{"formula": "1st TS of Sc-O scission in Sc2O3 wet etching (etchant HCl, water solvent, cluster model Sc(OH)F(H2O)-OSc(OH)2(H2O))", "case": "3 further explicit waters, etchant at 1 mol/L, its parts already together, a path on which the metal first binds the new group; at this point: Sc-Cl forms", "xc": "B3LYP-D4/C-PCM", "remark": "the vibrations don't confirm a saddle", "Sc-O distance (bond to the leaving group) [Å]": 2.086, "magnitude of the imaginary frequency [cm-1]": 29, "Sc-Cl distance (forming bond) [Å]": 3.617, "angle between the forming bond and the bond to the leaving group [degrees]": 87}
{"formula": "gaseous Si(NMe2)(OMe)2⁺", "case": "singlet, cation of: (dimethylamido)dimethoxosilicon", "xc": "ωB97X-D3(BJ)", "Hirshfeld charge on the Si atom [e]": 0.76, "Hirshfeld charge on the dimethylamido ligand [e]": 0.18, "Hirshfeld charge on each methoxo ligand [e]": 0.03}
{"formula": "a-Al2O3 slab with 7.2 surface OH per nm²", "case": "reaction BuPO3H2 → O2P(OH)Bu* + H* (by O-H scission; BuPO3H2 = butylphosphonic acid), 1.11 nm² periodic slab, gas held at 10 Pa", "xc": "transition-state theory on optB88-vdW//r²SCAN+rVV10", "remark": "r2SCAN+rVV10 missed its lab check on sticking probabilities; one patch of a glass that a learned potential made; other bonds change too; the product can fall back, so it assumes a further step that takes 1 s; the slab has a lower form; with estimated vibrations", "log10 of the net rate per site in s⁻¹, ignoring competing reactions (150 °C)": -1.7, "log10 of the net rate per site in s⁻¹, ignoring competing reactions (250 °C)": -1.0, "log10 of the net rate per site in s⁻¹, ignoring competing reactions (350 °C)": -0.5, "log10 of the net rate per site in s⁻¹, ignoring competing reactions (450 °C)": -0.4}
{"formula": "otherwise clean InP(001)-2×4 with mixed dimers", "case": "reaction C2H5* + H* → C2H6(g) (recombinative desorption) at the two atoms of one dimer (In-C2H5 and P-H), 2.77 nm² cell", "xc": "RPBE//r²SCAN+rVV10", "remark": "not checked against measurements; the surface rearranged as it relaxed", "reaction energy (to the separated products) [eV]": -0.49, "reaction energy (to the adsorbed products, before desorption) [eV]": -0.39, "desorption energy of the gaseous product [eV]": -0.10}
{"formula": "HF + Ge(OH)(GeH3)2(SiH3) → GeF(OH)(GeH3)2 + SiH4 (in water)", "case": "un-ionized molecules at 1 M in pure water, without explicit solvation", "xc": "DLPNO-CCSD(T)/CBS//B3LYP-D4 plus ωB97M-V/SMD solvation", "remark": "checked against only a few measurements; the continuum hydrates HF too weakly", "Gibbs energy of reaction at 25 °C [kJ/mol]": -50.3}
{"formula": "the reaction CH2OH* → HCHO* + H* on Si-terminated Mo3Si(110)", "xc": "optB88-vdW//rev-vdW-DF2", "remark": "not checked against measurements", "reaction energy (each species adsorbed separately) [eV]": 0.10}
{"formula": "3C-SiC:In (F-43m, [In] = 1.8×10²¹ cm⁻³, 3.7% of C sites)", "case": "without spin-orbit coupling, periodic arrangement of neutral dopant atoms, undoped bulk r2SCAN cell dimensions", "xc": "LAK on r²SCAN geometries", "remark": "not checked against measurements", "calculated change in the band gap on doping (between the host-like band edges) [eV]": 0.203}
{"formula": "TiAl3", "sg": "I4/mmm", "case": "Ag on Al's site, the lowest of the inequivalent sites, rich limits set by the pure elements or spontaneous vacancies, ignoring other compounds", "xc": "PBEsol on r²SCAN geometries", "remark": "not checked against measurements", "solution energy (Ti-rich, Ag from bulk Ag) [eV]": 0.35, "solution energy (Al-rich, Ag from bulk Ag) [eV]": 0.89}
{"formula": "hydrogenated amorphous silicon (a-Si:H) containing 10% hydrogen (H12Si108 supercell)", "case": "one HF molecule", "xc": "r²SCAN on r²SCAN+rVV10 geometries", "remark": "not checked against measurements; a learned potential made the glass; for the intact gas, which may also react with the glass", "solution energy at the lowest site (from the free gas, negative if bound, median over 5 cells) [eV]": -0.21}
{"formula": "third intermediate in the aqueous cleavage of the Si-O bond of SiF3-OB(OH)3⁻ (a cluster model of borosilicate glass) by H3PO4", "case": "3 further explicit waters, etchant at 1 mol/L, associative path; at this point: adduct", "xc": "B3LYP-D4/C-PCM", "Si-O distance (bond to the leaving group) [Å]": 1.816}
{"formula": "amorphous In-Ga-Zn oxide (In:Ga:Zn = 1:3:6)", "case": "O atom (bonded to 2 In and 1 Zn; 3.17 Å from the defect) at an O vacancy (charge +2; the missing O was bonded to 1 Ga and 3 Zn; nearest metals Zn at 2.2 Å, Ga at 2.5 Å, Zn at 2.6 Å, Zn at 2.7 Å and Zn at 3.4 Å)", "xc": "HSE06 on r²SCAN geometries", "remark": "such values missed their lab check; a learned potential made the glass", "quadrupole coupling C_Q of ¹⁷O [MHz]": 5.86}
{"formula": "gas-phase abstraction from TiI4 by CH3 to form TiI3 and CH3I", "xc": "transition-state theory with Eckart tunneling on ωB97M-V//ωB97X-D3(BJ)", "remark": "not checked against measurements", "log10 of the reaction probability per collision (100 °C, high-pressure limit)": -7.1, "log10 of the reaction probability per collision (200 °C, high-pressure limit)": -6.4, "log10 of the reaction probability per collision (300 °C, high-pressure limit)": -5.9, "log10 of the reaction probability per collision (400 °C, high-pressure limit)": -5.5}